Calculated properties

RPBE//r²SCAN+rVV10 predicts that the reaction H(surface) + HF(g) → F(surface) + H2(g) on H-terminated Si(111) surface, one H atop each top Si atom, after F substitution of 7.8 H nm⁻² (1.15 nm² slab cell) (remark: r2SCAN+rVV10 missed its lab check on metals) has a mean reaction energy (from zero up to this coverage) of -0.79 eV and a mean reaction energy (from 5.2 per nm² up to this coverage) of -0.74 eV.